Fe4Co (Fmmm), +2% biaxial strain in the (001) plane, other dimensions held | PBEsol (remark: doubtful) | density of states within about 0.2 eV of the Fermi level 0.749 states/eV per atom | energy relative to the unstrained cell 11.55 meV/atom